Compound	Symmetry	System	Functional	Volume [Å³/atom]
Fr$_{2}$AgBiBr$_{3}$Cl$_{3}$	Fmm2	-	PET-MAD-S 1.6 (machine-learned potential)	33.9
ordered GeTeS$_{0.5}$Se$_{0.5}$	Cm	-	rVV10	31.7
Mg$_{2}$HgSeTe$_{2}$	P1	-	PET-OMat-S (machine-learned potential)	32.6
In2Ga4AsP3Sb2	C2	-	PBEsol	24.9
ordered Al$_{0.5}$Ga$_{0.5}$VO$_{4}$	C2/m	-	HSE06	11.1
Ti$_{2}$ZrVGe$_{2}$	P$\bar{4}$m2	-1% biaxial strain in the (001) plane	r²SCAN	16.5
CaSiTeO$_{6}$	P$\bar{6}$c2	-	PBEsol	11.9
Au$_{2}$CuSbSe$_{4}$	I$\bar{4}$2m	at 2 GPa	r2SCAN+SOC	24.7
ordered Rb$_{0.6}$Na$_{0.4}$I	Immm	-	r2SCAN+D3(BJ)-ATM	40.7
ordered MgS$_{0.2}$Se$_{0.8}$	I4/mmm	-0.75% biaxial strain in the (001) plane	PET-OMat-S (machine-learned potential)	20.1
Sr$_{2}$AuAg	P4/mmm	-	HSE06	29.9
Ba$_{2}$Ag$_{5}$AsSe$_{5}$S	Cm	-	r²SCAN	24.9